{"formula": "monoclinic cesium dititanate (Cs2Ti2O5)", "sg": "C2/m", "xc": "r2SCAN meta-GGA", "mass density [g/cc]": 4.54, "signed distance to the hull of all other phases (positive above) [meV atom⁻¹]": -16, "E_coh [eV atom⁻¹]": 5.67}
{"formula": "rhombohedral indium chromium oxide (InCrO3)", "sg": "R3c", "xc": "DFT (PBEsol)", "mass density [g/cc]": 6.59}
{"formula": "monoclinic NbVP2S6", "sg": "C2", "xc": "r2SCAN+rVV10", "mass density [g/cc]": 3.37, "signed distance to the hull of all other phases (positive above) [meV atom⁻¹]": 116, "E_coh [eV atom⁻¹]": 4.42}
{"formula": "Ag2CuVTe4", "sg": "P-42m", "xc": "r2SCAN meta-GGA", "mass density [g/cc]": 5.77, "signed distance to the hull of all other phases (positive above) [meV atom⁻¹]": 28, "E_coh [eV atom⁻¹]": 3.17}
{"formula": "LuNi3Si2", "sg": "P6/mmm", "xc": "r2SCAN meta-GGA", "mass density [g/cc]": 8.47, "E_coh [eV atom⁻¹]": 5.33, "density of states at the Fermi energy [per eV per atom]": 0.60}
{"formula": "monoclinic barium strontium vanadium oxide (BaSrVO4)", "sg": "Cc", "xc": "r2SCAN+U", "mass density [g/cc]": 4.76, "signed distance to the hull of all other phases (positive above) [meV atom⁻¹]": 42}
{"formula": "tetragonal magnesium nickel boride (MgNi2B2)", "sg": "I4/mmm", "xc": "r2SCAN meta-GGA", "mass density [g/cc]": 5.54, "signed distance to the hull of all other phases (positive above) [meV atom⁻¹]": 87, "E_coh [eV atom⁻¹]": 4.94, "density of states at the Fermi energy [per eV per atom]": 0.59}
{"formula": "tetragonal cadmium manganese selenide (CdMnSe2)", "sg": "I-42d", "xc": "r2SCAN+rVV10", "mass density [g/cc]": 5.12, "signed distance to the hull of all other phases (positive above) [meV atom⁻¹]": 13, "E_coh [eV atom⁻¹]": 3.36}
{"formula": "rhombohedral ytterbium oxide (Yb2O3)", "sg": "R-3c", "xc": "r2SCAN+rVV10", "mass density [g/cc]": 9.61, "signed distance to the hull of all other phases (positive above) [meV atom⁻¹]": 64, "E_coh [eV atom⁻¹]": 6.08, "experiment": "Yb2O3 (Ia-3): density = 9170 kg/m³"}
{"formula": "RbCuCd3S4", "sg": "I-4m2", "xc": "r2SCAN meta-GGA", "mass density [g/cc]": 4.51, "signed distance to the hull of all other phases (positive above) [meV atom⁻¹]": 190, "E_coh [eV atom⁻¹]": 2.84}
{"formula": "monoclinic Tl2Au2P2Se6", "sg": "C2/m", "xc": "r2SCAN+rVV10", "mass density [g/cc]": 7.11, "signed distance to the hull of all other phases (positive above) [meV atom⁻¹]": -9, "E_coh [eV atom⁻¹]": 3.22}
{"formula": "orthorhombic ordered W0.5Mo0.5O3", "sg": "Pca2_1", "xc": "r2SCAN+U", "mass density [g/cc]": 5.79}